{"compound": "polar orthorhombic (Pca21) ZrO2 with Al on 6.25% of the cation sites, Si on 3.12% of the cation sites and compensating vacancies on 1.56% of the O sites", "system": "stress-free, one quasi-random Zr29Al2SiO63 cell, single domain, axis 1 the long one and 3 along the polarization as counted from fluorite", "method": "LDA", "remark": "not checked against measurements; the polar phase is strongly distorted", "piezoelectric charge coefficient (d33) [pm/V]": -3.8, "piezoelectric charge coefficient (d31) [pm/V]": 1.6, "piezoelectric charge coefficient (d32) [pm/V]": -6.0, "piezoelectric charge coefficient (d15) [pm/V]": -7.4, "piezoelectric charge coefficient (d24) [pm/V]": 15.9, "film piezoelectric modulus d33,f under substrate clamping, along c [pm/V]": -5.47}
{"compound": "polar o-HfO2 (Pca2_1) with a cation sublattice that is 6.25% Mo and 3.12% vacant, the vacancies compensating the Mo", "system": "no applied stress, random alloy modelled by one Hf29Mo2O64 SQS, single-domain, axis convention: 1 the longest axis, 3 parallel to P on the fluorite-referenced branch", "method": "r2SCAN", "remark": "not checked against measurements", "piezoelectric charge coefficient (d33) [pm/V]": -2.9, "piezoelectric charge coefficient (d31) [pm/V]": -12.8, "piezoelectric charge coefficient (d32) [pm/V]": -3.3, "piezoelectric charge coefficient (d15) [pm/V]": -7.0, "piezoelectric charge coefficient (d24) [pm/V]": 4.4, "film piezoelectric modulus d33,f under substrate clamping, along c [pm/V]": -6.16}
{"compound": "wz-AlN:Mg,Hf with 25% Mg and 25% Hf as percentages of all cation sites", "system": "fully relaxed, single Al24Mg12Hf12N48 SQS, single domain", "method": "HSE06", "remark": "the same calculation in r2SCAN+rVV10 missed its lab check; uncertain, as one strain is very soft", "piezoelectric charge coefficient (d33) [pm/V]": 50.3, "piezoelectric charge coefficient (d31) [pm/V]": -17.3, "piezoelectric charge coefficient (d15) [pm/V]": -2.3}
{"compound": "In-doped wurtzite AlN (8.33% of cations replaced), dopants in full columns along [0001]", "system": "Al44In4N48 supercell, cell relaxed to zero stress, no domain walls", "method": "LDA", "remark": "the same calculation in r2SCAN+rVV10 missed its lab check", "piezoelectric charge coefficient (d33) [pm/V]": 5.7, "piezoelectric charge coefficient (d31) [pm/V]": -2.5, "piezoelectric charge coefficient (d15) [pm/V]": -3.5, "film piezoelectric modulus d33,f under substrate clamping, along c [pm/V]": 4.22}
{"compound": "wz-Al0.75Sc0.25N:Zn,Si with 8.33% Zn and 8.33% Si as percentages of all cation sites", "system": "fully relaxed, single Al28Sc12Si4Zn4N48 SQS, single domain", "method": "PBEsol", "remark": "the same calculation in r2SCAN+rVV10 missed its lab check", "piezoelectric charge coefficient (d33) [pm/V]": 16.2, "piezoelectric charge coefficient (d31) [pm/V]": -6.1, "piezoelectric charge coefficient (d15) [pm/V]": -3.4, "film piezoelectric modulus d33,f under substrate clamping, along c [pm/V]": 9.65}
{"compound": "wz-AlN:Sr,Zr with 4.17% Sr and 4.17% Zr as percentages of all cation sites", "system": "fully relaxed, single Al44Sr2Zr2N48 SQS, single domain", "method": "PBEsol", "remark": "the same calculation in r2SCAN+rVV10 missed its lab check", "piezoelectric charge coefficient (d33) [pm/V]": 8.3, "piezoelectric charge coefficient (d31) [pm/V]": -3.4, "piezoelectric charge coefficient (d15) [pm/V]": -3.9, "film piezoelectric modulus d33,f under substrate clamping, along c [pm/V]": 5.84}
{"compound": "polar orthorhombic (Pca21) ZrO2 with Al on 3.12% of the cation sites and Ta on 3.12% of the cation sites", "system": "no applied stress, random alloy modelled by one Zr30AlTaO64 SQS, single-domain, axis convention: 1 the longest axis, 3 parallel to P on the fluorite-referenced branch", "method": "r2SCAN+rVV10", "remark": "not checked against measurements", "piezoelectric charge coefficient (d33) [pm/V]": -2.6, "piezoelectric charge coefficient (d31) [pm/V]": -4.1, "piezoelectric charge coefficient (d32) [pm/V]": -3.1, "piezoelectric charge coefficient (d15) [pm/V]": -3.9, "piezoelectric charge coefficient (d24) [pm/V]": 9.5, "film piezoelectric modulus d33,f under substrate clamping, along c [pm/V]": -4.72}
{"compound": "wz-AlN:Zn,Hf with 16.7% Zn and 16.7% Hf as percentages of all cation sites", "system": "fully relaxed, single Al32Zn8Hf8N48 SQS, single domain", "method": "LDA", "remark": "the same calculation in r2SCAN+rVV10 missed its lab check", "piezoelectric charge coefficient (d33) [pm/V]": 15.0, "piezoelectric charge coefficient (d31) [pm/V]": -5.7, "piezoelectric charge coefficient (d15) [pm/V]": -3.7, "film piezoelectric modulus d33,f under substrate clamping, along c [pm/V]": 9.07}
{"compound": "polar orthorhombic ZrO2 (space group Pca2_1) with 12.5% of the cations replaced by Y and 6.25% of the anions replaced by F", "system": "no applied stress, random alloy modelled by one Zr28Y4O60F4 SQS, single-domain, axis convention: 1 the longest axis, 3 parallel to P on the fluorite-referenced branch", "method": "r2SCAN+rVV10", "remark": "not checked against measurements", "piezoelectric charge coefficient (d33) [pm/V]": -2.4, "piezoelectric charge coefficient (d31) [pm/V]": -1.8, "piezoelectric charge coefficient (d32) [pm/V]": -2.5, "piezoelectric charge coefficient (d15) [pm/V]": -2.1, "piezoelectric charge coefficient (d24) [pm/V]": 8.3, "film piezoelectric modulus d33,f under substrate clamping, along c [pm/V]": -3.85}
{"compound": "wz-ZnO:Li,Ga with 4.17% Li and 4.17% Ga as percentages of all cation sites", "system": "fully relaxed, single Zn44Li2Ga2O48 SQS, single domain", "method": "r2SCAN+rVV10", "remark": "this method missed its lab check", "piezoelectric charge coefficient (d33) [pm/V]": 12.7, "piezoelectric charge coefficient (d31) [pm/V]": -6.3, "piezoelectric charge coefficient (d15) [pm/V]": -14.0, "film piezoelectric modulus d33,f under substrate clamping, along c [pm/V]": 6.19}
{"compound": "layer-ordered wurtzite AlN with In on 25% of cation sites, all in every second (0001) cation layer", "system": "Al36In12N48 supercell, cell relaxed to zero stress, no domain walls", "method": "r2SCAN+rVV10", "remark": "this method missed its lab check", "piezoelectric charge coefficient (d33) [pm/V]": 4.6, "piezoelectric charge coefficient (d31) [pm/V]": -2.2, "piezoelectric charge coefficient (d15) [pm/V]": -4.3, "film piezoelectric modulus d33,f under substrate clamping, along c [pm/V]": 3.30}
{"compound": "wz-AlN:Mg,Ta with 4.17% Mg and 2.08% Ta as percentages of all cation sites", "system": "fully relaxed, single Al45Mg2TaN48 SQS, single domain", "method": "r2SCAN+rVV10", "remark": "this method missed its lab check", "piezoelectric charge coefficient (d33) [pm/V]": 6.1, "piezoelectric charge coefficient (d31) [pm/V]": -2.4, "piezoelectric charge coefficient (d15) [pm/V]": -2.7, "film piezoelectric modulus d33,f under substrate clamping, along c [pm/V]": 4.58}
{"compound": "wurtzite Al0.83Sc0.17N with Lu on 16.7% of the cation sites", "system": "stress-free, one quasi-random Al32Sc8Lu8N48 cell, single domain", "method": "PBEsol", "remark": "the same calculation in r2SCAN+rVV10 missed its lab check", "piezoelectric charge coefficient (d33) [pm/V]": 23.2, "piezoelectric charge coefficient (d31) [pm/V]": -8.8, "piezoelectric charge coefficient (d15) [pm/V]": -3.2, "film piezoelectric modulus d33,f under substrate clamping, along c [pm/V]": 11.94}
{"compound": "wurtzite AlN with Zn on 8.33% of the cation sites and O on 8.33% of the anion sites", "system": "stress-free, one quasi-random Al44Zn4N44O4 cell, single domain", "method": "PBEsol", "remark": "the same calculation in r2SCAN+rVV10 missed its lab check", "piezoelectric charge coefficient (d33) [pm/V]": 6.0, "piezoelectric charge coefficient (d31) [pm/V]": -2.5, "piezoelectric charge coefficient (d15) [pm/V]": -3.3, "film piezoelectric modulus d33,f under substrate clamping, along c [pm/V]": 4.43}
{"compound": "ZrO2 in the polar orthorhombic Pca2_1 structure with La replacing 6.25% and Al replacing 6.25% of the cations, charge-balanced by vacancies on 3.12% of the O sites", "system": "no applied stress, random alloy modelled by one Zr28La2Al2O62 SQS, single-domain, axis convention: 1 the longest axis, 3 parallel to P on the fluorite-referenced branch", "method": "r2SCAN", "remark": "not checked against measurements; the polar phase is strongly distorted", "piezoelectric charge coefficient (d33) [pm/V]": -2.0, "piezoelectric charge coefficient (d31) [pm/V]": 5.8, "piezoelectric charge coefficient (d32) [pm/V]": -9.5, "piezoelectric charge coefficient (d15) [pm/V]": 0.9, "piezoelectric charge coefficient (d24) [pm/V]": 20.7, "film piezoelectric modulus d33,f under substrate clamping, along c [pm/V]": -3.52}
{"compound": "w-AlN:B with B at 25% of cation sites", "system": "fully relaxed, single Al36B12N48 SQS, single domain", "method": "r2SCAN+rVV10", "remark": "this method missed its lab check", "piezoelectric charge coefficient (d33) [pm/V]": 3.7, "piezoelectric charge coefficient (d31) [pm/V]": -1.9, "piezoelectric charge coefficient (d15) [pm/V]": -1.0, "film piezoelectric modulus d33,f under substrate clamping, along c [pm/V]": 2.58}